clean W(110), inhibitor layer of methanesulfonic acid (bound by MeSO3H → CH3SO3* + ½ H2), 1.48 nm² cell, 0.7 molecules per nm² by r2SCAN+rVV10 -> mean length of the O-W bonds to the surface 2.21 Å, mean Bader charge of a molecule's largest adsorbed fragment -0.74 e, change in the cell's dipole moment from the uninhibited surface (positive if its positive end points outward) 0.83 e Å